Calculated properties

Within PET-OMat-S (machine-learned potential), Rb<sub>3</sub>NbS<sub>2</sub>Te<sub>2</sub> (Fmm2) is found to have a volume of 40.5 Å3/atom.
The (010) surface of CeRuSn (C2/m) (9.5 Å film) was studied in PET-OMat-S (machine-learned potential), where its γ<sub>surf</sub> equals 0.96 J m⁻².
BaAl4SeS6 (P1) (far pair) was studied in HSE06, where its calculated largest spacing between adjacent energy levels near the Fermi level equals 3.968 eV and its calculated energy of the lowest unoccupied state relative to the highest occupied state equals 3.968 eV.
The (11-20) surface of MgHg3ZnTe5 (R3m) (9.1 Å film) was studied in HSE06, where its γ<sub>surf</sub> equals 0.17 J m⁻².
A (010)-oriented film of Rh<sub>3</sub>CuZn<sub>2</sub> (film thickness ~13 Å, {110}-oriented with respect to the parent cubic axes, Ni in place of the outermost Cu) was studied in HSE06 (remark: doubtful), where its net spin moment equals 0.28 μB/atom.
Tl<sub>2</sub>BiAsTe<sub>4</sub> (P2/m) was studied in AM05, where its calculated energy of the lowest unoccupied state relative to the highest occupied state equals 0.085 eV.
A Se-on-Br substitution (Se<sub>Br</sub>) (2-fold site) in TlPbBr<sub>3</sub> (Cmcm) (1 out of 18) was studied in BLYP (remark: doubtful: it includes the strain energy of another functional's geometry), where its energy of substitution equals 2.04 eV.
Within rVV10, an Ag-on-Sb substitution (Ag<sub>Sb</sub>) in SnSb<sub>2</sub>Te<sub>4</sub> (R-3m) (1 out of 8) is found to have a calculated largest spacing between adjacent energy levels near the Fermi level of 0.275 eV and a calculated energy of the lowest unoccupied state relative to the highest occupied state of 0.000 eV.
the Pt<sub>2</sub>PdCu<sub>3</sub>(110) surface (P4/mmm) (3.9-Å-thick slab) was studied in LDA (remark: doubtful: it includes the strain energy of another functional's geometry), where its γ<sub>surf</sub> equals 2.50 J m⁻².
Within r²SCAN, the LaRhPdIn<sub>2</sub>(100) surface (P4/nmm) (6.8-Å-thick slab) is found to have an electronic DOS in a window of about ±0.2 eV centered on the Fermi energy of 0.600 states/eV per atom.
Ba<sub>2</sub>ZnIn (Fm-3m) was studied in r²SCAN, where its electronic DOS in a window of about ±0.2 eV centered on the Fermi energy equals 0.793 states/eV per atom and its average electron speed at the Fermi level equals 4.620 10⁵ m/s.
CaTi2O4-type Fe<sub>3</sub>O<sub>4</sub> was studied in LDA, where its electronic DOS in a window of about ±0.4 eV centered on the Fermi energy equals 0.553 states/eV per atom and its largest local spin magnetic moment μ<sub>spin</sub> equals 3.723 Bohr magnetons. When Fe3O4 (Fd-3m) is measured, the ordered moment is 3.82 μB (for Fe, A site, polarized neutron diffraction).
Within PET-OMAD-S (machine-learned potential), Ge substituting for Al in InAl2 (P-3m1) (1 in 18) is found to have an energy of substitution of 0.11 eV.
S substituting for Cl in SrO6Cl2 (Fdd2) (1 in 8) was studied in mBEEF, where its total magnetic moment per cell equals 1 Bohr magnetons and its largest local spin magnetic moment μ<sub>spin</sub> equals 0.238 Bohr magnetons.
HfAuCuIn (F-43m) was studied in PBEsol (remark: without LO-TO splitting), where its highest Γ-point phonon frequency equals 142 cm^-1.
Within r2SCAN+rVV10, Fe substituting for Ge in α-GeSe (Pnma) (1 in 16) is found to have a cell length a of 11.02 Å, a b lattice parameter of 3.804 Å, a length of lattice vector c of 4.542 Å, a ⟨d⟩ from the doped site to its 3 NNs of 2.399 Å and an atomic volume change ΔΩ/Ω<sub>0</sub> of 0.054 %.
Pt<sub>2</sub>GeBi (Pbcm) was studied in r²SCAN (remark: doubtful: it includes the strain energy of another functional's geometry), where its formation energy from the elements equals -0.34 eV/atom.
Within HSE06, a neutral missing Bi atom (v<sub>Bi</sub>) in Sr<sub>2</sub>Bi<sub>2</sub>O<sub>5</sub> (P2<sub>1</sub>/c) (36 atoms/cell) is found to have a calculated energy of the lowest unoccupied state relative to the highest occupied state of 1.963 eV, a total magnetic moment per cell of 1 Bohr magnetons and a largest local spin magnetic moment μ<sub>spin</sub> of 0.898 Bohr magnetons.
Within HSE06, the (010) surface of Y6PtZn5 (Cmmm) (22.3 Å film) is found to have an electronic DOS in a window of about ±0.2 eV centered on the Fermi energy of 0.579 states/eV per atom.
Within r2SCAN+SOC, a Sb-on-Sn substitution (Sb<sub>Sn</sub>) (next to 1 Ge, 1 Si and 2 Sn) in Sn<sub>3</sub>Ge<sub>5</sub>Si<sub>6</sub> (P1) (1 out of 6) is found to have a calculated largest spacing between adjacent energy levels near the Fermi level of 0.240 eV and a calculated energy of the lowest unoccupied state relative to the highest occupied state of 0.000 eV.
Within BEEF-vdW, an Al-on-Hg substitution (Al<sub>Hg</sub>) in Rb<sub>2</sub>K<sub>2</sub>HgP<sub>2</sub> (R-3m) (1 out of 4) (remark: doubtful: the moment doesn't fit the electron count, so bands are partly filled on this k-mesh) is found to have a total magnetic moment per cell of 0.750 Bohr magnetons and a largest local spin magnetic moment μ<sub>spin</sub> of 0.018 Bohr magnetons.
Within rVV10, Ga7AlTe2Se6 (P3m1) is found to have a calculated largest spacing between adjacent energy levels near the Fermi level of 0.255 eV and a calculated energy of the lowest unoccupied state relative to the highest occupied state of 0.255 eV.
A (001)-oriented film of Pd<sub>2</sub>Al (approx. thickness 15 Å, Pt instead of the outermost Pd) was studied in HSE06 (remark: doubtful), where its electronic DOS in a window of about ±0.2 eV centered on the Fermi energy equals 0.289 states/eV per atom.
A neutral Co-on-Ta antisite in TaIrCoAl (P4mm) (32-atom cell) was studied in HSE06, where its electronic DOS in a window of about ±0.4 eV centered on the Fermi energy equals 0.335 states/eV per atom.